Computed values

triclinic CaHPO₄ [P1] was studied in r2SCAN meta-GGA, where its stiffness coefficient c45 equals -1.7 GPa, its stiffness coefficient c46 equals 2.9 GPa and its stiffness coefficient c56 equals -1.1 GPa.

InZnAg₂Sr [Imm2] was studied in r2SCAN meta-GGA, where its real part of the dielectric function at 633 nm equals -17 and its ε_2 at 633 nm equals 14.

Within r2SCAN meta-GGA, VTi₂C₂ [Cmcm] is found to have a magnitude of C_Q(V) of 5.72 MHz and a highest V NQR frequency of 1.21 MHz.

Within r2SCAN meta-GGA, PuAcCs₂O₆ [Fm3̄m] is found to have a d_NN(Pu–O) of 2.02 Å, a d_NN(Ac–O) of 2.51 Å and a d_NN(Cs–O) of 3.21 Å.

Within r2SCAN meta-GGA, Zn₅Rh₃ [Cmmm] is found to have a shear modulus of 46.2 GPa, a Young's modulus E of 127 GPa, a Poisson's ratio (μ) of 0.37, a density of 9.86 g/cm^3, a K of 164 GPa and a universal anisotropy factor A_U of 10.

SnIn₂HgI₄ [C2/m] was studied in HSE06 hybrid DFT, where its calculated minimum direct energy gap equals 1.51 eV, its calculated band-gap energy (incl. SOC) equals 1.15 eV and its calculated lowest direct bandgap including spin-orbit interaction equals 1.39 eV.

PdBa [P6₃/mmc] was studied in r2SCAN meta-GGA, where its real part of the dielectric function at 633 nm equals 1.3 and its ε_2 at 633 nm equals 10.

BaTe₃S₆ [Cmc2₁] was studied in r2SCAN+rVV10, where its density equals 4.35 g/cm^3.